Computed values

1. Al<sub>5</sub>CoLa (P4/mmm), P = 6 GPa: PBEsol (remark: without LO-TO splitting) highest zone-center phonon 397 cm⁻¹
2. Zn3CdO2S2 (C2), +1% biaxial strain in the (001) plane: r²SCAN (remark: without LO-TO splitting) highest zone-center phonon 465 cm⁻¹